Computed values

At the HSE06 level, a (10-1) slab of silver bismuth oxide Ag5BiO4 [#14] (terminated by half a layer of Ag over O, O, Ag2Bi, Ag2O4, Ag2Bi, O, O, 4 Ag and O, from the bulk band edges) shows an ionization potential (IP) of 5.57 eV.
At the r2SCAN level, a (10-1) slab of tin ruthenium telluride SnRuTe [#14] (terminated by Sn over Te, from the bulk band edges) shows an ionization potential (IP) of 4.66 eV.
At the r2SCAN level, the Sr2Ag2NiO2Se2 (001) surface [#139] (terminated by half a layer of Ag over Se, from the bulk band edges) shows an ionization potential (IP) of 5.35 eV.
According to r2SCAN, the (010) surface of Sr2YRuO6 [P21/c] (ending in O over O and Sr, from the bulk band edges) has an ionization potential (IP) of 5.56 eV.
According to HSE06, the monoclinic Sr2CdWO6 (010) surface (terminated by O over O, from the bulk band edges) has an ionization potential (IP) of 7.23 eV.
At the HSE06 level, the (11-1) surface of CeNbO4 [C2/c] (ending in O over Nb, from the bulk band edges) shows an ionization potential (IP) of 6.93 eV.
At the HSE06 level, the Si2SeS3 (20-1) surface [#8] (terminated by S over S and 2 Si, from the bulk band edges) shows an ionization potential (IP) of 6.78 eV.
At the HSE06 level, the (0001) surface of Tl2TiF6 [P-3m1] (ending in Tl over 3 F, from the bulk band edges) shows an ionization potential (IP) of 7.99 eV.
At the HSE06 level, the rock-salt SrSe (110) surface (terminated by SrSe over SrSe, from the bulk band edges) shows an ionization potential (IP) of 5.10 eV.
At the r2SCAN level, the Rb2C2O4 (021) surface [#55] (terminated by O over Rb, from the bulk band edges) shows an ionization potential (IP) of 5.39 eV.
According to HSE06, the MnGeO3 (001) surface [#15] (terminated by O over O and O, from the bulk band edges) has an ionization potential (IP) of 6.47 eV.
According to r2SCAN, a (11-1) slab of bismuth indium oxide BiInO3 [#15] (terminated by O over BiO2, from the bulk band edges) has an ionization potential (IP) of 7.00 eV.